Crystal	Space group	Case	Method	Remark	Result
B4 ZnO	-	Ru on the Zn site, net charge +2 per defect, number density 1 x 10^20/cm^3, scattering by free charge carriers excluded	r2SCAN + T-matrix and Boltzmann transport	this method missed its lab check on dopants that give free carriers	mean phonon-defect scattering rate from the mass change alone (1.5 THz) 0.37 ns⁻¹; mean phonon-defect scattering rate from the mass change alone (2 THz) 1.7 ns⁻¹; mean phonon-defect scattering rate from the mass change alone (3 THz) 14 ns⁻¹; mean phonon-defect scattering rate from the mass change alone (4 THz) 11 ns⁻¹
ZnInGaO4	R3m	W on In's site, ordered model, charge +2, 1 unpaired electron, no free-carrier scattering, 1e20 defects/cm³	HSE06 (partly with r2SCAN force constants) + T-matrix and Boltzmann transport	the same calculation in r2SCAN missed its lab check on dopants that give free carriers; leaves out scattering by the defect's spin or reorientation; the change in the bonds probably reaches beyond the atoms calculated; the real, disordered material conducts heat much less well	mean phonon-defect scattering rate from the mass change alone (0.5 THz) 0.0056 ns⁻¹; mean phonon-defect scattering rate from the mass change alone (1 THz) 0.099 ns⁻¹; mean phonon-defect scattering rate from the mass change alone (1.5 THz) 0.67 ns⁻¹; mean phonon-defect scattering rate from the mass change alone (2 THz) 4.3 ns⁻¹; mean phonon-defect scattering rate from the mass change alone (3 THz) 15 ns⁻¹; mean phonon-defect scattering rate from the mass change alone (4 THz) 29 ns⁻¹